Computed values

Compound; Symmetry; Case; lab value; Method; Remark; Surface formation energy [J/m^2]
iron digermanide(312); No. 140; -; -; r²SCAN; -; 1.23
manganese cobalt silicide MnCoSi; No. 189; (20-21) surface; -; r²SCAN; -; 1.92
Mn-Ir-Al compound Mn2Ir2Al; No. 139; (107) surface; -; r²SCAN; -; 1.96
B1 tantalum(IV) carbide(100); -; -; TaC (phase not stated): mean surface energy 1.29 J/m² (1373 K); r²SCAN; -; 1.68
Ga2Mn3Ni6RuSc6(310); No. 12; -; -; r²SCAN; -; 1.83
B8O3S6(10-12); No. 150; -; -; r²SCAN+rVV10; perhaps lowered by a distortion; 0.54
rhodium tungsten oxide Rh2WO6; No. 136; (210) surface; -; r²SCAN+rVV10; -; 1.85
NaOH·H2O(021); No. 12; -; -; r²SCAN+rVV10; -; 0.16
Cl6Cs2InSb(100); No. 225; -; -; r²SCAN; -; 0.11
manganese iron aluminum boride Mn2Fe2AlB4; No. 71; (141) surface; -; PBEsol; -; 2.60
Ba2Sb2Te5(011); No. 19; -; -; r²SCAN; -; 0.22
strontium cadmium oxide Sr2CdO3; No. 164; (01-13) surface; -; r²SCAN+rVV10; -; 1.00